Simulation summary

r²SCAN run on α-Hg2MoO4, 2D form, number of layers: 1 finished: electron affinity = 4.60 eV
PBE+D3(BJ) run on SnBeS2 [Cm], 2D form, number of layers: 1 (remark: doubtful) finished: electron affinity = 4.28 eV
r²SCAN run on ZrO2, slab cut parallel to the (100) plane, ~7 Å thick finished: electron affinity = 2.16 eV
WC run on thenardite (Na2SO4), (001) slab, 15.4 Å thin film finished: electron affinity = 1.78 eV
HSE06@PBE run on SiC3 [R3m], (11-20) surface, 5.6 Å film finished: electron affinity = 4.36 eV
PBEsol run on Bi3SbTe6, 2D form finished: electron affinity = 4.40 eV
r²SCAN run on MgZn2Se3 [P3m1], (11-20) slab, 6.1 Å thin film finished: electron affinity = 3.32 eV
PBEsol run on In3Ga2P3As2 [R3m], (11-20) slab, 6.1 Å thin film finished: electron affinity = 4.74 eV
HSE06@PBE run on InGaAl2N4 [P3m1], (11-20) surface, 4.9 Å film finished: electron affinity = 4.05 eV
PBE run on Si2GeSn [R3m], (11-20) slab, H-terminated 4.1 Å slab finished: electron affinity = 2.89 eV
HSE06+D3(BJ) run on InGaAl2P4 [R3m], (11-20) surface, 5.9 Å film finished: electron affinity = 4.80 eV
LDA run on GaS [R3m], 2D form, 4L (remark: doubtful) finished: electron affinity = 4.26 eV